DFT results

## Ti2TaC in P21/m, #11, non-spin-polarized
DFT (r2SCAN) results
ΔHf: -0.5 eV/atom

## In3WO6 in Amm2, #38
DFT (r2SCAN) results
ΔHf: -1.8 eV/atom